Simulation summary

Y,Gd-codoped polar orthorhombic (Pca2_1) ZrO2 with Y on 6.25% and Gd on 6.25% of the cation sites and compensating vacancies on 3.12% of the O sites, 0 GPa, one Zr28Y2Gd2O62 quasirandom supercell, spatially uniform +P to −P switching, tetragonal pathway by HSE06 on r2SCAN+rVV10 geometries (remark: not checked against measurements; a more distorted form of the stress-free polar phase is lower; the reversed state isn't stable) => energy barrier to attain the tetragonal phase 6.5 meV per formula unit
1T-PtS2 monolayer, free-standing, with adjacent upper-face and lower-face S vacancies at minimum separation and one Rh atom by RPBE on r2SCAN+rVV10 geometries (remark: the same calculation in r2SCAN+rVV10 missed its lab check; the empty opening is metastable) => E_b at the lowest-energy site, relative to the free atom (positive = bound) 3.77 eV, energy at the top of the pass-through barrier, relative to the atom far from the sheet -1.98 eV, relative energy of the deepest site (zero: adatom on pristine sheet) -1.29 eV, energy at the top of the pass-through path measured from the adatom state on the pristine monolayer 0.50 eV